Computed values

K₂Y₂Si₂SeS₇ (#1) / PBEsol / energy of mixing ΔE_mix (reference states: KYSiS₄ and KYSiSe₄, both in space group P21) 1.945 meV atom⁻¹
Ag₆Al (001) (#139), 13.5 Å film / PBEsol / surface formation energy 1.09 J/m2
HfNbTi3C5 (I4mm), (110) surface, 6.6 Å film / r²SCAN / mean NN distance 2.139 Å / height difference between the highest and lowest nuclei in the film 4.601 Å / shortest interatomic distance 2.068 Å
Sc₂InN₃ (#10), mercury-for-indium substitution, 1 in 4 / HSE06 (remark: doubtful: it includes the strain energy of another functional's geometry) / substitution energy E_sub 3.57 eV